{"compound": "NbN", "space_group": "P-6m2", "system": "Cl trapped at a vacancy of N, Cl next to 6 Nb and 8 N", "method": "DFT (r2SCAN)", "energy quantum of the softest of the three localised chlorine vibrations with the host held fixed [meV]": 52, "second-lowest of the three local vibrational mode energies of Cl (host atoms fixed) [meV]": 52, "highest vibrational mode energy ħω of Cl (host atoms fixed) [meV]": 54}